First-principles data

| Compound | Space group | Case | Functional | Energy above hull after full Li removal [meV/atom] |
|---|---|---|---|---|
| LiNiAsO4 | Cmcm | element: Li | r2SCAN+U | 111 |
| Li5Fe3F12 | P1 | element: Li | r2SCAN+U | 34 |
| Li2Mn(SO4)F2 | P-1 | element: Li | r2SCAN+U | 141 |
| LiCr2AsO6 | R3 | element: Li | r2SCAN+U | 132 |
| beta′-LiNiPO4 | - | element: Li | r²SCAN | 57 |
| colquiriite-type LiCaCrF6 | - | element: Li | r²SCAN | 5 |
| Li4Fe3F12 | R-3 | element: Li | r2SCAN+U | 66 |